According to harmonic transition-state theory on RPBE//rev-vdW-DF2, the bond scission of adsorbed BH$_2$ that gives BH* and H* on ruthenium (0001) has a base-10 logarithm of the forward reaction rate constant in s⁻¹ at 200 °C of 12.9, a base-10 logarithm of the forward reaction rate constant in s⁻¹ at 300 °C of 13.1, a base-10 logarithm of the forward reaction rate constant in s⁻¹ at 400 °C of 13.1 and a common logarithm of the rate constant of the back reaction in s⁻¹ per site, at 300 °C and unit coverages of 11.7. At the harmonic transition-state theory on r2SCAN+rVV10//rev-vdW-DF2 level, the surface reaction CCHCHCHCCHO_ads → CCHCHCHC_ads + HCO_ads over Ir(211) (remark: the same calculation in rev-vdW-DF2 missed its lab check on barriers) shows a base-10 logarithm of the forward reaction rate constant in s⁻¹ at 200 °C of 5.4, a base-10 logarithm of the forward reaction rate constant in s⁻¹ at 300 °C of 6.9, a base-10 logarithm of the forward reaction rate constant in s⁻¹ at 400 °C of 7.9 and a common logarithm of the rate constant of the back reaction in s⁻¹ per site, at 300 °C and unit coverages of -0.1. According to harmonic transition-state theory on optB88-vdW//rev-vdW-DF2, the bond scission of adsorbed CH$_2$C(O)CC(C)O that gives CHC(O)CC(C)O* and H* on molybdenum (321) (remark: the same calculation in rev-vdW-DF2 missed its lab check on barriers) has a base-10 logarithm of the forward reaction rate constant in s⁻¹ at 200 °C of 9.6, a base-10 logarithm of the forward reaction rate constant in s⁻¹ at 300 °C of 10.2, a base-10 logarithm of the forward reaction rate constant in s⁻¹ at 400 °C of 10.7 and a common logarithm of the rate constant of the back reaction in s⁻¹ per site, at 300 °C and unit coverages of 4.0. According to harmonic transition-state theory on rev-vdW-DF2, c-[CCCHCHCCHCHCH]* → CCHCHCHCCHCHC* on Rh(111) (remark: this method missed its lab check on barriers) has a base-10 logarithm of the forward reaction rate constant in s⁻¹ at 200 °C of 3.1, a base-10 logarithm of the forward reaction rate constant in s⁻¹ at 300 °C of 4.8, a base-10 logarithm of the forward reaction rate constant in s⁻¹ at 400 °C of 6.1 and a base-10 logarithm of the reverse reaction rate constant in s⁻¹ at 300 °C of -0.1.